rhombohedral Al2CO (aluminum monoxycarbide) (R-3m) by r²SCAN, of the electrons alone, at long wavelengths -> birefringence δ 0.131, optical index n 2.320; vs experimental value: Al2CO (hexagonal, P63mc): refractive index 2.16 (at 589 nm, along c)